Calculated properties

Within MEAM (force field), the (112̄0) surface of 2H-AlN (4.7 Å film) is found to have a surface formation energy of 1.8 J/m2.

Within PBEsol, the (112̄0) surface of In₂GaTe₂Se (P3m1, no. 156) (8.4 Å film) is found to have a mean NN distance of 2.739 Å, a separation of the film's two opposite outermost atomic planes of 7.323 Å and a smallest interatomic separation of 2.427 Å.

Within PBE, the (110) surface of NbTaC2 (P4/mmm) (8.9 Å film) is found to have a workfunction of 3.6 eV.

Within r2SCAN, YNbO₄ (P2/c, no. 13) is found to have a hole conductivity effective mass (directional harmonic mean) of 1.777 m_e.

A neutral Sb vacancy in a sheet of BSb (32-atom cell, B-rich) was studied in PBE (remark: doubtful: it includes the strain energy of another functional's geometry), where its E_f equals 2.1 eV.

Within PBEsol, the (010) surface of Ge₃SSeTe (Cm, no. 8) (10.0 Å film) is found to have an EA of 4.3 eV.

MgCd₂S₃ (Imm2, no. 44) was studied in r2SCAN, where its E_f equals -1.1 eV/atom.

The (112̄0) surface of AlB₂P₃ (P3m1, no. 156) (8.5 Å film) was studied in PBE+D3 (remark: doubtful: it includes the strain energy of another functional's geometry), where its surface formation energy equals 1.1 J/m2.